{"compound": "amorphous SiO₂ with 4.1 F/nm²", "system": "etch step (*O)3SiF + Cl(g) → (*O)2SiClF + *O• (Cl• breaking the Si-O back bond, from the Si side), at a site where one Si atom starts bonded to F at 1.56, O at 1.61, O at 1.62, O at 1.63 Å, 1.45 nm² cell", "method": "transition-state theory on r2SCAN+rVV10", "remark": "this method missed its lab check on barriers; one patch of a glass that a learned potential made; one site of one small amorphous model; semilocal DFT tends to lower or remove radicals' barriers; the surface is metastable, as it has a lower form", "common logarithm of the elementary-step rate constant in s⁻¹ at 25 °C, referenced to the adsorbed state": -7.0, "common logarithm of the elementary-step rate constant in s⁻¹ at 250 °C, referenced to the adsorbed state": 1.2, "common logarithm of the elementary-step rate constant in s⁻¹ at 600 °C, referenced to the adsorbed state": 5.6}